Calculated properties

crystal, space group, functional, result
CrCoPt2, P4/mmm, r²SCAN, unscreened plasma frequency 4.62 eV; rms electron group velocity at EF 4.42 ×10⁵ m/s; ρλ 11.5 ×10⁻¹⁶ Ω m²; plasma frequency along the direction where it is lowest 4.21 eV; highest plasma frequency ωp in any direction 4.81 eV; resistivity–mean free path product along the best axis 10.7 ×10⁻¹⁶ Ω m²
Ni2IrZnB, P4/mmm, r²SCAN, real part of the dielectric constant at a wavelength of 633 nm -4.7; ε2 at 633 nm 21